According to PBE0-D3(BJ)//ωB97X-D3(BJ), the reaction GeCl2(C2H4)(g) + e⁻ → GeCl2(g) + C2H4⁺(g) + 2e⁻ (remark: not checked against measurements) has a thermochemical threshold energy at 0 K of 10.53 eV.

According to PBEsol on HSE06 geometries, Al on Si's site next to C on N's site in β-Si3N4 (space group P63/m) (charge +1, spin 1/2, on the N site with 3 Si at a mean 1.73 Å, about C1 symmetry, nucleus: C with 1 N at 1.54 Å, 2 Si at 1.93 Å and 1 Al at 2.26 Å, part of the defect and with the most spin) has an isotropic ¹³C hyperfine coupling a of 46.6 MHz, an axial ¹³C hyperfine coupling b (A∥ = a + 2b) of 49.1 MHz and a net spin on the atom (in its Voronoi cell) of 0.495 electrons.

At the r²SCAN+rVV10 level, the removal of one surface atom as GaCl3(g) on rearranged form of amorphous InGaZnO4 with OH, after adsorbing 5.2 HCl per nm² (1.16 nm² cell) (remark: not checked against measurements; a rebuilt layer, which a real surface needn't reach; an upper bound; one patch of a glass that a learned potential made) shows a removal energy (at the easiest site found, with any ligands taken from the surface) of 4.72 eV.

According to HSE06+rVV10 on r²SCAN+rVV10 geometries, Na/1H-MoS2 free-standing monolayer with two adjacent top-face S monovacancies (one Na atom) (where it lands from above, in a periodic sheet of 79 atoms) has a highest filled level relative to the vacuum (on the atom's side) of -5.27 eV and a lowest empty level relative to the vacuum (on the atom's side) of -4.30 eV.

According to optB88-vdW//rev-vdW-DF2, MoOI3 adsorbate on the silicon-terminated (112) face of tetragonal-phase MoSi2 (remark: the same calculation in rev-vdW-DF2 missed its lab check on binding energies; some starts fell apart, so it may be short-lived) has a harmonic free energy of adsorption at 10 Pa (200 °C) of -2.39 eV, a harmonic free energy of adsorption at 10 Pa (300 °C) of -2.07 eV and a harmonic free energy of adsorption at 10 Pa (400 °C) of -1.76 eV.

According to transition-state theory on HSE06-D3(BJ)//r²SCAN+rVV10, HfCl4 adsorbed on a full inhibitor layer of dichlorodimethylsilane (bound by SiMe2Cl2 + H* → SiC2H6Cl* + HCl; 2.8 per nm²) on a-SiO2 (4.1 OH/nm²) (1.45 nm² cell, gas at 10 Pa) (remark: not checked against measurements; one patch of a glass that a learned potential made; the slab has a lower form; with estimated vibrations) has a log10 of the equilibrium fractional coverage by the intact molecule, ignoring reactions (250 °C) of -7.5.

At the B3LYP-D4/C-PCM with no outer waters level, aqueous [Cu(S2O3)(H2O)3]⁻ (roughly seesaw, singlet, ligand bound by 1 S; ligand, in any protonation state: thiosulfate) shows a highest harmonic wavenumber of 3827 cm-1.

At the LAK + defect scattering theory level, Pd on the Co site in cobalt disilicide (space group Fm-3m, no. 225) (remark: not checked against measurements) shows a residual resistivity in the dilute limit of 5.04 μΩ cm per at.%.

At the r²SCAN on r²SCAN+rVV10 geometries level, the adsorbed product of the step Si-H* + HfI4 → Si-HfI3* + HI on H–Si(100)(2×1) with one Si–H bond per dimer atom (coverage 0.85 per nm²) (remark: the product may have lower forms) shows a shift of the vacuum level by the adsorbate (relative to the adsorbate-free surface) of 0.04 eV.

According to r²SCAN+rVV10, P42/nmc tetragonal Hf0.5Zr0.5O2, Bi on 12.5% of cation sites, compensating O vacancies on 3.12% of O sites (stress-free, one quasi-random Hf14Zr14Bi4O62 cell) (remark: the tetragonal cell is distorted, and is tetragonal only on average) has a density of 8.491 g/cm³ and an effective polar phonon frequency of 229 cm-1.

According to r2SCAN, a Zn atom (bonded to 4 O; 3.96 Å from the defect) at an O vacancy (charge 0; the missing O was bonded to 2 In and 1 Zn; nearest metals In at 1.7 Å, Zn at 2.0 Å, In at 2.2 Å, In at 3.1 Å and Zn at 3.8 Å) in amorphous In-Zn oxide (In:Zn = 1:1) (remark: such values missed their lab check; a learned potential made the glass) has a quadrupole coupling C_Q of ⁶⁷Zn of -13.8 MHz and a field-gradient asymmetry η of 0.80.

At the r²SCAN+rVV10 level, Sr/Sn co-substituted wurtzite AlN with cation-site fractions of 12.5% Sr and 12.5% Sn (stress-free, one quasi-random Al36Sr6Sn6N48 cell, single domain) shows a clamped-ion piezoelectric constant e33 of -0.46 C/m², an internal-strain part of the piezoelectric constant e33 of 1.57 C/m² and a clamped-ion elastic constant C33 of 398 GPa.

According to ωB97M-V/C-PCM//B3LYP-D4 with no outer waters, the binding of HF to [WF5(OH)] in water to give [WF6(H2O)] (remark: not checked against measurements, and ωB97M-V/SMD's mean absolute error on binding constants is 8.1 log units) has a log10 of the equilibrium constant at 25 °C of -5.2.

At the HSE06 level, Ni adatom defect on a suspended 1T-PtS2 monolayer (remark: the same atoms are lower as another defect; such sites, shapes and spins missed their lab check) shows a net spin moment (charge +2) of 2 μB, a distance from the Ni atom to its nearest neighbour, S (charge +2) of 2.32 Å, a height of the Ni atom above the sheet's outer atomic plane (charge +2) of 1.28 Å, a Bader charge of the Ni atom (charge +2) of 0.96 e, a net spin moment (charge +1) of 1 μB and a distance from the Ni atom to its nearest neighbour, S (charge +1) of 2.35 Å.

At the LC-ωPBE-D3(BJ)/SMD//B3LYP-D4 level, the aqueous cleavage of the Si-N bond of Si(NH2)3-NHSi(OH)3 (a cluster model of silicon nitride) by HF2⁻ (3 further explicit waters, etchant at 1 mol/L, associative path) (remark: this method missed its lab check) shows a Gibbs energy of the reactant complex relative to the separated reactants (25 °C) of -1.5 kJ/mol, a Gibbs energy of the first transition state relative to the separated reactants (Si-F forms, 25 °C) of 21.6 kJ/mol, a Gibbs energy of the first intermediate relative to the separated reactants (adduct, 25 °C) of -23.0 kJ/mol, a Gibbs energy of the second transition state relative to the separated reactants (2 H transfers, 25 °C) of 23.1 kJ/mol, a Gibbs energy of the second intermediate relative to the separated reactants (adduct, 25 °C) of -15.7 kJ/mol and a Gibbs energy of the third transition state relative to the separated reactants (H transfer, 25 °C) of 0.0 kJ/mol.

At the r²SCAN on r²SCAN+rVV10 geometries level, a C atom (in C2H6N; bonded to 3 H and N; one of 2 alike) of the adsorbed product of the step Ti(NMe2)4 → Ti(NMe2)3* + NMe2* on Mo(110)-(2×1)-O (θ = 1/2, 3-fold hollow sites) (coverage 0.89 per nm²) (remark: the product may have lower forms) shows a Bader charge of C (ground state) of 0.30 e, a Bader charge of C (with the core hole, counting its charge) of -0.76 e, an adsorbate's gain of Bader electrons with the core hole (which overstates the charge transfer) of 0.52 and a range of the initial-state C 1s shifts over the like atoms (highest less lowest) of 0.08 eV.